Within HSE06 on r²SCAN geometries, a Zn atom (bonded to 4 O at 1.87 to 2.10 Å) in low-density a-InGaZnO4 model with ρ = 5.53 g·cm⁻³ (no defects, quench #1) (remark: such values missed their lab check; a learned potential made the glass; the sign means little, as η is near 1) is found to have an electric quadrupole interaction constant C_Q(⁶⁷Zn) of 27.1 MHz.